Simulation summary

CoPtAg2Al4 (P4mm, no. 99)
functional: MS0
net magnetic moment: 0.1 μB/atom

Hf8Ni4As3P (Cm, no. 8), biaxial ε∥ = -0.75%, (001) plane
functional: r2SCAN
density of states within about 0.4 eV of the Fermi level: 0.565 states/eV per atom
energy relative to the unstrained cell: 1.750 meV/atom
mean in-plane stress, positive in tension: -2.354 GPa

CsIBr6 (P-1, no. 2), relaxed from P1
functional: HSE06
remark: doubtful: it relaxed to a cell whose proportions differ from the given one's by over 8%
formation energy: -0.6 eV/atom

Rh2Mg3 (P-3m1, no. 164)
functional: optPBE-vdW
remark: doubtful: it includes the strain energy of another functional's geometry
formation energy: -0.3 eV/atom